Within r2SCAN meta-GGA, Co₃NiAl₄ (P4/mmm, no. 123) is found to have an absorption of a small sphere in water (400 to 700 nm) of 20 μm²/μm³ and an absorption of a small sphere in water (700 to 1350 nm) of 8.2 μm²/μm³.
Within r2SCAN+rVV10, Sn₂Se₃ (Cc, no. 9) is found to have an electron mass (at 4° from c) of 0.28 m_e, an electron mass (at 4° from the normal to the bc plane) of 1.5 m_e and an electron mass (along b) of 2.6 m_e.
Na₂Cd₃O₄ (C2/m, no. 12) was studied in r2SCAN meta-GGA, where its formation energy equals -1.29 eV per atom.
Within r2SCAN meta-GGA, Ti4CoRh (P4/mmm) is found to have a formation energy of -0.46 eV per atom.
LaP5O14 (Pmna) was studied in r2SCAN meta-GGA, where its nearest neighbours (P–O) equals 1.46 Å and its nearest neighbours (La–O) equals 2.46 Å.
IrAu₅Zn₆ (C2/m, no. 12) was studied in r2SCAN meta-GGA, where its plasma frequency equals 6.13 eV, its rms Fermi velocity equals 9.07 ×10⁵ m/s, its resistivity times mean free path equals 12.8 ×10⁻¹⁶ Ω m², its lowest plasma frequency equals 5.43 eV, its highest plasma frequency equals 7.21 eV and its resistivity times mean free path along best axis equals 9.73 ×10⁻¹⁶ Ω m².
Within r2SCAN+rVV10, C₁₁H₈CdClN₃S (P-1, no. 2) is found to have an electron mass (at 21° from a) of 3.7 m_e and an electron mass (at 6° from b) of 11 m_e.
TaFe₂Pd₈ (C2/m, no. 12) was studied in r2SCAN meta-GGA, where its plasma frequency equals 3.06 eV, its rms Fermi velocity equals 3.16 ×10⁵ m/s, its resistivity times mean free path equals 18.9 ×10⁻¹⁶ Ω m², its lowest plasma frequency equals 2.88 eV, its highest plasma frequency equals 3.27 eV and its resistivity times mean free path along best axis equals 16.3 ×10⁻¹⁶ Ω m².
Within r2SCAN meta-GGA, Ni4CoPdSe8 (F-43m) is found to have a site moments (Ni) of -0.55 μB, a site moments (Co) of 1.94 μB and a site moments (Pd) of 0.17 μB.
Within r2SCAN+rVV10, Ba₂SrAl₂As₄ (C2/m, no. 12) is found to have a distance to the next valence band of 0.29 eV.
CeUSbN₂ (I4mm, no. 107) was studied in r2SCAN meta-GGA, where its plasma frequency equals 0.40 eV, its rms Fermi velocity equals 2.00 ×10⁵ m/s, its resistivity times mean free path equals 752 ×10⁻¹⁶ Ω m², its lowest plasma frequency equals 0.09 eV, its highest plasma frequency equals 0.48 eV and its resistivity times mean free path along best axis equals 523 ×10⁻¹⁶ Ω m².
YMoN3 (P21/m) was studied in r2SCAN meta-GGA, where its gap slope with pressure equals -40.6 meV/GPa, its calculated gap slope with log volume equals 3.80 eV, its calculated least direct gap slope with log volume equals 5.03 eV and its hydrostatic bulk modulus equals 93.6 GPa.